DFT results

At the transition-state theory on rev-vdW-DF2//r2SCAN+rVV10 level, 1,3-diisopropylimidazol-2-ylidene adsorbed on amorphous SiO2 with 4.1 OH per nm² (1.45 nm² cell) (remark: not checked against measurements; one patch of a glass that a learned potential made; the slab has a lower form) shows an Arrhenius activation energy of molecular desorption at 250 °C of 1.46 eV, a log10 of the rate coefficient for molecular desorption in s⁻¹ at 150 °C of 0.9, a log10 of the rate coefficient for molecular desorption in s⁻¹ at 250 °C of 4.2, a log10 of the rate coefficient for molecular desorption in s⁻¹ at 350 °C of 6.5 and a log10 of the rate coefficient for molecular desorption in s⁻¹ at 450 °C of 8.1.